Simulation summary

When monoclinic I3 In4 Sb3 [P2/m] ((001)-plane biaxial strain: -2.25%, cell clamped out of plane) is calculated with DFT-PBEsol, the N(E_F) is 0.304 states/eV per atom, the strain energy per atom is 5.611 meV per atom and the avg. in-plane stress (+ = tension) is -1.313 GPa.

When Ag (Fm-3m) is measured, the shear modulus is 29 GPa (fcc), the Young's modulus is 75.8 GPa (fcc), the C11 is 122.2 GPa (fcc, single crystal, 298 K) and the C12 is 91.5 GPa (single crystal, 293 K, ultrasonic). We ran DFT (LDA) on Ag (metallic silver) and found that its N(E_F) is 0.257 states/eV per atom, its average band velocity magnitude at E_F is 14.38 10⁵ m/s, its arithmetic mean of the Voigt and Reuss shear moduli is 38.73 GPa, its aggregate Young's modulus Y (VRH) is 106.3 GPa, its C11 is 167.0 GPa and its C12 is 125.8 GPa.

We ran DFT-PBE on orthorhombic Ge1 Ni2 Si1 [Pmc21] ((001)-plane biaxial strain: +3%, cell clamped out of plane) and found that its N(E_F) is 0.316 states/eV per atom.

When cubic Ag4 Sc1 Zn3 [Im-3m] is calculated with vdW-DF2, the N(E_F) is 0.541 states/eV per atom.

When a 2D sheet of In2 La2 O2 S1 Se3 is calculated with DFT-PBE, the N(E_F) is 0.275 states/eV per atom.

We ran r2SCAN+SOC on hexagonal Ga1 Sn1 [P63mc] and found that its N(E_F) is 0.453 states/eV per atom and its average band velocity magnitude at E_F is 8.062 10⁵ m/s.

We ran DFT (LDA) on tetragonal N2 Nb1 Zr1 [I41/amd] and found that its N(E_F) is 0.427 states/eV per atom.

When tetragonal BiVO4 (bismuth vanadium tetraoxide) [P-4m2] (pressure: 10 GPa) is calculated with DFT-PBE (remark: doubtful), the N(E_F) is 0.360 states/eV per atom.

We ran DFT-PBEsol on orthorhombic V1 W1 [Cmmm] ((001) biaxial strain, ε = -2%) and found that its N(E_F) is 0.860 states/eV per atom, its average band velocity magnitude at E_F is 5.228 10⁵ m/s, its strain energy per atom is 14.17 meV per atom and its avg. in-plane stress (+ = tension) is -8.197 GPa.

When hexagonal C2 V1 W1 [P-6m2] is calculated with DFT-r2SCAN, the N(E_F) is 0.506 states/eV per atom and the average band velocity magnitude at E_F is 4.935 10⁵ m/s.

We ran DFT-PBE on θ-tantalum(III) nitride [P-6m2] and found that its N(E_F) is 0.033 states/eV per atom.

We ran DFT-r2SCAN on cubic Ni1 O6 Pr2 Ti1 [Fm-3m] (pressure: 4 GPa) and found that its N(E_F) is 1.938 states/eV per atom, its electron spin polarization in an energy window around E_F is 100 % and its maximum atom-resolved spin moment is 2.037 Bohr magnetons.

We ran DFT-PBEsol on cubic In1 Mo1 Ta2 [Fm-3m] and found that its N(E_F) is 1.532 states/eV per atom and its average band velocity magnitude at E_F is 2.293 10⁵ m/s.

When 1T-TiSSe is calculated with DFT-r2SCAN, the N(E_F) is 0.112 states/eV per atom.

When trigonal C1 Ge1 Si1 [P3m1] is calculated with DFT-PBEsol, the N(E_F) is 0.211 states/eV per atom.

We ran DFT-r2SCAN on cubic Ag1 Ni2 Sn1 [Fm-3m] and found that its N(E_F) is 0.529 states/eV per atom and its average band velocity magnitude at E_F is 6.658 10⁵ m/s.